DFT results

According to HSE06, Hf2TeSe (space group Pmc21) has a calculated VBM–CBM gap of 0.00 eV. At the SCAN level, orthorhombic BeCu2SiSe2S2 (space group Amm2) (1 + 1 superlattice) (remark: doubtful: it includes the strain energy of another functional's geometry) shows a ΔH_f of -0.53 eV per atom. At the r2SCAN+D3(BJ) level, monoclinic Al2SeSBrCl (space group Pm) (1 + 1 superlattice) (remark: doubtful: two programs disagree under rev-vdW-DF2) shows a directional harmonic mean hole mass ⟨1/m_h*⟩⁻¹ of 1.135 m_e. According to LDA, NiSiGe (space group P4/nmm) (1 + 1 superlattice) has an atomic volume of 13.8 Å³ per atom.